initially bare Al(110), then modified (added Cl: 1.1 per nm²), recoil ejection of AlCl from the surface, kick along the outward normal to the group fragment of 1 Al and 1 Cl as a whole, which has 7 Al-Al bonds to the surface and whose Al lies 2.15 Å below the highest atom, 0.90 nm² cell at 0 K, one trajectory after a recoil of 2.704 eV / r2SCAN molecular dynamics / potential energy change at 20.77 fs: 0.41 eV / potential energy change at 38 fs: 0.92 eV / potential energy change at 65.19 fs: 1.55 eV / potential energy change at 92.46 fs: 1.91 eV / potential energy change at 135.31 fs: 2.25 eV / potential energy change at 189.85 fs: 2.35 eV
wurtzite zinc oxide, Pd(Zn) defect, charge +2, spin 1, about C3v symmetry, nucleus: Pd with 5 O at 1.99 to 2.01 Å, part of the defect and with the most spin / DD-PBE0 on HSE06 geometries (remark: transition-metal guests' couplings missed their lab check; the orbital term is left out, and may be large) / ¹⁰⁵Pd axial hyperfine constant b (with A∥ = a + 2b): 32.2 MHz
decomposition of CH3OH* into CH2OH* and H* over Ir(211) with MeCp preadsorbed at 1.6 × 10¹⁴ cm⁻², 1.82 nm² of surface per periodic cell / harmonic transition-state theory on optB88-vdW//rev-vdW-DF2 (remark: the same calculation in rev-vdW-DF2 missed its lab check on clean surfaces' barriers) / decadic logarithm of the forward rate coefficient in s⁻¹ at 200 °C: 6.3 / decadic logarithm of the forward rate coefficient in s⁻¹ at 300 °C: 7.3 / decadic logarithm of the forward rate coefficient in s⁻¹ at 400 °C: 8.1 / lg(k_rev/s⁻¹) at 300 °C, site-normalised, unit coverages: 2.0
the aqueous reaction H3PO4 + Si(OH)2(CF3)(OSiH3) → Si(OH)2(CF3)(OP(O)(OH)2) + SiH3(OH), undissociated molecules at 1 mol/L in pure water, no explicit solvent / ωB97M-V/C-PCM//B3LYP-D4 (remark: checked against only a few measurements) / G(products) − G(reactants) at 25 °C: 24.0 kJ/mol
amorphous InGaZnO_x (In/Ga/Zn molar ratio 2/3/1), O atom (bonded to 2 In, 1 Ga and 1 Zn; to 2 In and 1 Zn without the defect; 2.67 Å from the defect) at an O vacancy holding one H (charge +1; as H on metal; the missing O was bonded to 1 In and 2 Ga; nearest metals Ga at 1.6 Å, In at 2.5 Å, Ga at 2.8 Å, Ga at 2.8 Å and In at 3.2 Å) / LAK on r2SCAN geometries (remark: such values missed their lab check; a learned potential made the glass; includes a lasting rearrangement of the glass) / C_Q(¹⁷O): -2.41 MHz
carbon in Fd-3m, H(i)–Sn(C) pair, lowest-energy structure taken separately for each charge / DFT (r2SCAN) (remark: the pair may not be bound) / ΔV_rel (q = -1, EF = EV): 22.3 Å^3 / relaxation volume (charge state -1, electron reservoir at the CBM): 21.4 Å^3 / lower bound over defect orientations of the formation energy change per unit tensile biaxial strain in the (001) plane, charge -1, Fermi level at VBM: -1221 meV/% / largest (most positive) strain derivative of the formation energy among defect orientations, (001) biaxial tension, charge state -1, Fermi level at the valence band maximum: -918 meV/% / strain derivative of the defect formation energy for uniaxial stress along [110] (tensile strain positive), charge state -1, EF at the VBM, minimum over defect orientations: -739 meV/% / max ∂E_form/∂ε for [110] uniaxial stress, tension positive, maximum taken over orientations, charge state q = -1, εF = VBM: -445 meV/%
a single Mn adatom at a close-packed step of Rh(100) / transition-state theory on r2SCAN+rVV10 with PBEsol's prefactor (remark: this method missed its lab check on barriers; the program warned about an electronic state; the slab's magnetism may be an artefact) / jump rate per path over the step edge to the lower terrace at 25 °C: 7.2e-06 s⁻¹ / jump rate per path over the step edge to the lower terrace at 100 °C: 0.027 s⁻¹ / jump rate per path over the step edge to the lower terrace at 250 °C: 310 s⁻¹ / jump rate per path over the step edge to the lower terrace at 400 °C: 55000 s⁻¹
ZnSe (F-43m) at 6.25% N occupancy of the Se site (1.4×10²¹ N atoms per cm³), periodically repeated neutral dopants, lattice constants fixed at the undoped r2SCAN values, no SOC / HSE06 on r2SCAN geometries (remark: not checked against measurements) / rigid-band Fermi energy measured downward from the valence band edge of the dopant-free host at matched hole density: 0.231 eV / density of states at the Fermi energy for a rigid-band model of the pristine host with equal hole density: 9.2e+21 per eV per cm³
HF-modified α-MoO3(010) (5.4 molecules/nm² adsorbed on the bare surface), simulation cell with a 1.29 nm² cross-section parallel to the surface / r2SCAN+rVV10 (remark: a rebuilt layer, which a real surface needn't reach; from a provisional projection; the slab may be too thin) / ICOHP_avg,before of retained Mo–O back bonds for surface Mo that ends up bonded to 1 added F: -5.70 eV / mean ICOHP of the intact Mo–O back bonds after modification, for surface Mo bonded to 1 added F: -5.90 eV
the gas-phase abstraction Ir(Me-amd)(CO)2 + OH → Ir(CH3NC(CH3)NCH2)(CO)2 + H2O, Me-amd: N,N'-dimethylacetamidinate / ωB97M-V//ωB97X-D3(BJ) (remark: this method missed its lab check on transition metals' reaction enthalpies) / ΔH_rxn at 298 K: -124.5 kJ/mol / molar Gibbs energy change on reaction at 100 °C and a pressure of 1 bar: -121.7 kJ/mol / molar Gibbs energy change on reaction at 200 °C and a pressure of 1 bar: -121.8 kJ/mol / molar Gibbs energy change on reaction at 300 °C and a pressure of 1 bar: -122.0 kJ/mol / molar Gibbs energy change on reaction at 400 °C and a pressure of 1 bar: -122.3 kJ/mol
fourth transition state in the aqueous cleavage of the Si-O bond of SiF3-OZr(OH)3 (a cluster model of a silicate of Zr) by OH⁻, 3 further explicit waters, etchant at 1 mol/L, associative path; at this point: Si-O breaks / ωB97M-V/SMD//B3LYP-D4 / Wiberg bond order between the central Si and the leaving O: 0.06 / IAO-derived charge of the silicon center: 1.99 e / charge of the departing O atom in the intrinsic atomic orbital basis: -0.90 e
rutile germanium dioxide in P42/mnm, V(O)–As(Ge) pair, charge 0, spin 1/2, about Cs symmetry, nucleus: Ge with 5 O at 1.87 to 1.96 Å, with the most spin / hybrid DFT (HSE06) (remark: this charge is never the stable one; the isotropic part lacks core polarization) / germanium-73 hyperfine tensor eigenvalue closest to zero: -702 MHz / intermediate-magnitude principal value of the ⁷³Ge hyperfine tensor: -703 MHz / ⁷³Ge principal hyperfine coupling constant (largest in magnitude): -741 MHz
titanium disilicide in Fddd, Os(Si) defect / RPBE on r2SCAN geometries (remark: not checked against measurements) / defect formation energy of dissolved Os, chemical potentials fixed by bulk Os and bulk Si: 1.48 eV
titanium in P63/mmc, unsupported 0.7-nm-thick nanosheet with (0001) faces, made, number of atomic layers N = 3 / PBEsol on rescaled r2SCAN geometries (remark: not checked against measurements) / energy ΔE above the bulk crystalline phase (T = 0 K): 0.663 eV atom⁻¹ / effective surface energy γ_eff at 0 K (excess energy per nominal area): 2.19 J m-2
HfSiO4 in the amorphous state, reaction Hf-O + HBr → Hf-Br + H-O of one molecule with one Hf-O bond, avg. over 3 typical bond sites / rev-vdW-DF2 on r2SCAN+rVV10 geometries (remark: the same calculation in r2SCAN+rVV10 missed its lab check on reaction energies; a learned potential made the glass; the search is unsure in glasses with a metal; many such bonds gave no path; at some sites the attacked bond doesn't fully break) / reaction energy ΔE referenced to the isolated molecule and the bare glass, negative if favorable: 0.96 eV
amorphous InGaZnO4 (cooled at 270 K/ps), O atom (neighbours Ga at 1.89 Å (which has 4 O), Zn at 1.99 Å (4 O), Zn at 2.02 Å (4 O), Ga at 2.08 Å (5 O)), defect-free, quenched sample 8, 1 eV broadening, energy scale calibrated to ZnO's measured peak / r2SCAN with a full core hole (remark: not checked against measurements; a learned potential made the glass) / X-ray absorption cross-section σ at O K-edge peak 1 of 3: 1.25 Mb / O K-edge XAS peak cross-section (peak 2 of 3): 0.78 Mb / O K-edge XANES peak cross-section (peak 3 of 3): 0.62 Mb
reaction Zr(N(CH3)2)3(Cp)* → Zr(cyclo[CCHCHCHCH])(N(CH3)2)3* + H* on Al-terminated D023-ZrAl3(110) / rev-vdW-DF2 / r(C···H) of the scissile bond in the transition structure: 1.31 Å / ν_imag of the transition state (magnitude, slab frozen): 638 cm⁻¹ / total net Bader charge of the adsorbed species in the TS geometry: -0.98 e / ZPE(TS) − ZPE(reactant state): -0.21 eV
Pd atom at the [1-100]-axis symmetric tilt grain boundary on the (11-22) plane of hcp Ru, Ru-site substitution at the site of greatest compression, GB area per solute 0.95 nm² / DFT (r2SCAN) (remark: this method missed its lab check) / impurity segregation energy with respect to the substitutional position in bulk Ru (negative = attractive): -0.06 eV
beta-gallium oxide, Be(Ga) defect, Ga tetrahedral site, q = +1, defect density 1e20 cm⁻³, without phonon–carrier scattering, orientation-averaged / PBEsol (partly with r2SCAN force constants) + T-matrix and Boltzmann transport (remark: the same calculation in r2SCAN missed its lab check on dopants that give free carriers; the defect's scattering is probably a little low) / κph at 300 K for a 20 nm phonon-boundary scattering length: 4.82 W/m-K / κph at 300 K for a 100 nm phonon-boundary scattering length: 7.27 W/m-K / κph at 300 K for a 1000 nm phonon-boundary scattering length: 10.6 W/m-K
gaseous GeH3(OH), name: hydroxygermane / binary-encounter-Bethe (BEB) theory on G0W0 levels//ωB97X-D3(BJ) (remark: not checked against measurements) / rate coefficient for ionization by electron impact (Maxwell–Boltzmann distribution, k_BT_e = 2 eV): 9.4e-17 m³/s / rate coefficient for ionization by electron impact (Maxwell–Boltzmann distribution, k_BT_e = 3 eV): 9.8e-16 m³/s / rate coefficient for ionization by electron impact (Maxwell–Boltzmann distribution, k_BT_e = 5 eV): 7.5e-15 m³/s / rate coefficient for ionization by electron impact (Maxwell–Boltzmann distribution, k_BT_e = 10 eV): 4.3e-14 m³/s
ScAl in Pm-3m, free-standing 2.39 nm thick (110) film, 10 atomic layers, 300 K, current along [001] / RPBE on rescaled r2SCAN geometries (remark: not checked against measurements) / ballistic conductance per width G/W at -0.2 eV relative to the Fermi level: 11.9 G₀/nm / ballistic conductance per width G/W at -0.1 eV relative to the Fermi level: 11.6 G₀/nm / ballistic conductance per width G/W at +0.1 eV relative to the Fermi level: 12.1 G₀/nm / ballistic conductance per width G/W at +0.2 eV relative to the Fermi level: 12.5 G₀/nm
molybdenum monocarbide in P-6m2, sodium impurity atoms dissolved, chemical potentials bounded by the elemental phases or spontaneous vacancy formation, competing compounds not considered / RPBE on r2SCAN geometries (remark: not checked against measurements) / Mo-rich equilibrium activation enthalpy of interstitial diffusion, with its most stable site as the zero of energy: 5.56 eV / C-rich equilibrium activation enthalpy of interstitial diffusion, with its most stable site as the zero of energy: 5.93 eV
2H-molybdenum disulfide in P63/mmc, Ta(Mo)–F(S) pair, 2H polytype, at the measured lattice, charge 0, atom: Ta with 1 F at 2.19 Å and 5 S at 2.41 to 2.43 Å, part of the defect / DFT (r2SCAN) / ground-state Bader charge of Ta: 1.82 e
bare Co(0001), ordered monolayer of the carboxylic acid C12H24O3 (R-COOH → RCOO* + ½ H2, R = 11-hydroxyundecyl), 3.81 molecules per nm², 1 per cell / BEEF-vdW on rev-vdW-DF2 geometries (remark: not checked against measurements) / SAM formation energy per molecule vs the unfunctionalized surface and gas-phase precursor (negative if exothermic): -1.50 eV / φ (uncoated substrate): 5.14 eV